| Compound | System | Functional | Remark | Energy of segregation from the most favourable site in bulk CuAl2 (negative if exothermic) [eV] |
|---|---|---|---|---|
| O at an interstitial site of the asymmetric 31° (-5 -3 4)/(-3 2 1) grain boundary in θ-CuAl2 | site ranked 1 of 88 by stability with a machine-learned interatomic potential (1 = most stable), 0.91 solute atoms/nm² | DFT (PBEsol) | not checked against measurements | -0.23 |